Within r²SCAN on r²SCAN+rVV10 geometries, a surface Hf atom (bonded to 6 O, and to F of the adsorbate; 3.8 Å below the adsorbate-free surface's top heavy atom; one of 2 alike) beside reacted NF3 (split into NO (with O from the slab, with no bond to the surface) and 3 × F (on Hf)) on amorphous HfO2 bearing 6.7 fluorine atoms per square nanometer (coverage 0.84 per nm²) (remark: one small patch, and a learned potential made the glass; the surface is metastable, as it has a lower form; other products may be lower) is found to have a ground-state QTAIM charge of Hf of 2.64 e and a Bader charge of Hf with the core hole (hole charge included) of 2.78 e.

Within PBEsol, the band of the antisymmetric Ir-O stretch of O bonded to C and Ir (mixed with the C-C stretch of CH3 bonded to C; one mode per cell) at the reacting site after the step Si-H* + Ir(acac)3 → Si-Ir(acac)2* + Hacac on Si(100)-(2×1) with the dangling bond of each dimer atom saturated by H (1.2 nm² cell) (remark: the product may have lower forms) is found to have a vibrational frequency in the harmonic approximation of 465 cm⁻¹.

Within rev-vdW-DF2, the reaction Cu(CH3CH(CH2)CH3)* + H* → Cu* + CH3CH(CH3)CH3* on Al/Cu-terminated θ-CuAl2(101) (remark: the barrier may be far too high, as the path may not begin at the reactant's lowest pose; the path may not begin at the reactant's pose) is found to have a breaking Cu-C bond distance at the TS of 2.14 Å, a C–H distance in the transition state, forming bond of 1.82 Å, an imaginary frequency of the transition state (magnitude, rigid slab) of 588 cm⁻¹, a total net Bader charge of the adsorbed species in the TS geometry of -0.95 e and a ZPE correction to the forward barrier of -0.01 eV.

4H-SiC (space group P6₃mc) with 1.56% of the Si atoms replaced by O (7.6×10²⁰ cm⁻³) (periodic array of neutral dopants, site beside 4 C (hexagonal), at the undoped r2SCAN lattice, site symmetry m, no spin-orbit coupling) was studied in LAK on r²SCAN geometries (remark: not checked against measurements; another form is close in energy, and other methods may prefer it; other states lie between the host-like edges), where its calculated doped-supercell band gap (filled to empty bands, sampled k-points) equals 1.158 eV.